Simulation summary

## Ti₃WRu₂, (110)-cut slab, about 9 Å thick
PBEsol+DMFT results
theoretical band gap: 0.00 eV

## RbKPt₂O₄(010) slab [Amm2, orthorhombic], 4.7 Å film
LDA results
theoretical band gap: 0.00 eV

## AuBi [Fm-3m], (110) surface, 10.3 Å film
HSE06 results
theoretical band gap: 0.00 eV

## Cs₂U₂HfTiTe₁₀ [P2/m, monoclinic]
LDA results
theoretical band gap: 0.00 eV

## V₅Mo₃(110) slab [P4/mmm, tetragonal], 10.7 Å film
HISS results
theoretical band gap: 0.00 eV

## RbTiSe₂ [C2/c, monoclinic]
HSE03 results
theoretical band gap: 1.63 eV

## Pt₄Pd₅Zn₄, (110)-cut slab, about 14 Å thick (on the ordered crystal's own axes)
HSE06 results
theoretical band gap: 0.00 eV

## CaLaCuGa(110) slab [F-43m, cubic], 10.2 Å film
HSE12s results
theoretical band gap: 0.00 eV

## La3PtTe2 [I4/mmm], (100) surface, 6.7 Å film
HSE06 results
theoretical band gap: 0.00 eV

## Sr₈Ca [I4/mmm, tetragonal]
HSE06 results
theoretical band gap: 0.00 eV

## Zr₂InAl [Pmmm, orthorhombic]
HSE06 results
theoretical band gap: 0.00 eV

## Ag2ZrCl6 [R-3], (11-20) surface, 9.9 Å film
HSE06 results
theoretical band gap: 3.78 eV